Simulation summary

r2SCAN+U+rVV10 gives titanium monochloride (C2/m) a ρ of 3.46 g cm⁻³, an energy above the lowest-energy combination of other phases of 254 meV atom⁻¹ and a density of states at the Fermi energy of 0.01 per eV per atom.
r2SCAN meta-GGA gives platinum dialuminide (I4/mcm) a ρ of 8.59 g cm⁻³, an E_coh of 5.00 eV per atom and a density of states at the Fermi energy of 0.376 per eV per atom. When PtAl2 (Fm-3m) is measured, the density is 7.963 g/cm³ (X-ray).